Al1 Ga1 Te5 (I-4, no. 82) / TM / formation energy -0.3 eV per atom
YZnGa3 (I4mm) / rVV10 / formation energy -0.3 eV per atom